Al1 In1 N2, (010) surface slab, around 12 Å in thickness, indices relative to the ordered structure's axes, outermost In exchanged for Sc by r²SCAN -> ionization energy 3.67 eV
chalcopyrite InGaP2, (110) surface plane, thickness t = 4.0 Å by vdW-DF2 -> ionization energy 5.62 eV
Cd1 O3 P1, ultrathin sheet by HSE -> ionization energy 8.72 eV
Mo1 S2 Te2 W1, ultrathin sheet, biaxial strain ε_∥ = +2.4% by GGA-PBEsol -> ionization energy 5.21 eV